Computed values

- Ti-substituted Pca2₁ ZrO$_2$, 12.5% of cation sites, (111) thin film under +2% biaxial strain, one quasirandom Zr$_{28}$Ti$_4$O$_{64}$ supercell: r2SCAN+rVV10 (remark: not checked against measurements; the polar phase is strongly distorted) direction-averaged clamped-strain static permittivity 35.3, static relative permittivity ε$_r$ along the film normal at constant strain 37.7, orientationally averaged ε$_∞$ 5.18, clamped static relative permittivity along a (long axis) 23.0, ε$_{22}$^S (static) 37.7, static dielectric constant along the polar c axis at fixed strain 45.2
- gas-phase dissociation Al(SiMe3)Cl2 → Al(SiMe3)Cl + Cl: ωB97M-V//ωB97X-D3(BJ) (remark: not checked against measurements) bond cleavage energy at 0 K 5.07 eV
- one Mn atom on a free-standing octahedral (1T) PtSe$_2$ monolayer missing one Se atom from its upper face: RPBE on r2SCAN+rVV10 geometries (remark: not checked against measurements; the top is a crossing of two electronic states; from below, a trap on the path costs more to leave; leaving the opening costs more) permeation barrier through the sheet from the upper side, relative to the adsorption site where the atom lands 1.54 eV, E$_b$(bottom→top) through the sheet, referenced to the landing site 0.44 eV
- reaction Ru(Me-amd)2(CO)2* → Ru(Me-amd)(CO)2* + Me-amd* on Ru/Si-terminated CsCl-type RuSi(110), Me-amd: N,N'-dimethylacetamidinate: harmonic transition-state theory on rev-vdW-DF2 (remark: this method missed its lab check on barriers; DFT didn't follow the whole path) log10 of the forward rate coefficient in s⁻¹ at 200 °C 5.0, log10 of the forward rate coefficient in s⁻¹ at 300 °C 5.9, log10 of the forward rate coefficient in s⁻¹ at 400 °C 6.5, log₁₀(k_−1/s⁻¹), reverse step, per site with θ = 1 for each reacting adsorbate, T = 300 °C -15.7, log10 of the reactive sticking probability at 300 °C -5.4
- OH-terminated amorphous SiO$_2$ (4.1 OH nm⁻²), surface O atom (bonded to N of the adsorbate; 0.3 Å above the adsorbate-free surface's top heavy atom) beside reacted NF3 (split into FNO (with O from the slab, with no bond to the surface) and 2 × F (on Si)), adsorbed at an areal density of 0.69/nm²: r2SCAN ΔSCF on r2SCAN+rVV10 geometries (remark: its lab check passed, but had no case like this; one small patch, and a learned potential made the glass; the surface is metastable, as it has a lower form; other products may be lower) initial-state term of ΔE$_B$(O 1s) relative to the substrate line 4.74 eV
- rutile TiO2 with 1 Al for Ti and 1 P for Ti in 8 formula units, lowest arrangement found, stress-free, space group P1, the ideal rutile cell's axes a ≤ b: r2SCAN+rVV10 (remark: not checked against measurements; the cell is polar, so this may be a frozen ferroelectric's response; undoped rutile TiO2 comes out much too soft; includes local shifts around the defects) P$_{ion}$ (formal charges) 28.5 μC cm⁻²
- fully strained (unrelaxed in-plane) epitaxial Cu layer on Fe(110): rev-vdW-DF2 (remark: the same calculation in r2SCAN+rVV10 missed its lab check on wetting) formation energy per atom of monolayer 1 relative to the unstrained bulk metal (negative = wetting) -0.18 eV, differential formation energy per atom of monolayer 2 (reference: unstrained bulk metal) 0.00 eV, differential formation energy per atom of monolayer 3 (reference: unstrained bulk metal) 0.04 eV, first-monolayer wetting energy per unit area relative to the bulk metal (negative = wetting) -0.51 J/m2, −E$_{ads}$ per atom for the first monolayer, relative to free atoms (positive = bound) 3.78 eV, subsurface burial energy of the first monolayer, per atom (negative if burial is favored) 0.54 eV
- AlI* on γ-TiAl(110) with Al termination: detailed balance with unit sticking on rev-vdW-DF2 (remark: this method missed its lab check on binding energies) log10 of the desorption rate constant in s⁻¹ at 200 °C -9.4, log10 of the desorption rate constant in s⁻¹ at 300 °C -5.0, log10 of the desorption rate constant in s⁻¹ at 400 °C -1.9